Simulation summary

1. C on Se's site in free-standing monolayer WSSe (Janus 2H): HSE06 (remark: such values missed their lab check) transition level above valence band (0/-1) 1.35 eV, transition level below conduction band (0/-1) 0.89 eV, transition level relative to the vacuum level (0/-1) -4.47 eV, transition level above valence band (-1/-2) 2.68 eV, transition level below conduction band (-1/-2) -0.44 eV, transition level relative to the vacuum level (-1/-2) -3.14 eV
2. Ni_Pd substitutional impurity in unsupported 2D penta-PdS2: r2SCAN+rVV10 with spin–orbit coupling (remark: such values missed their lab check) transition level above valence band (0/-1) 1.83 eV, transition level below conduction band (0/-1) -0.41 eV, transition level relative to the vacuum level (0/-1) -3.92 eV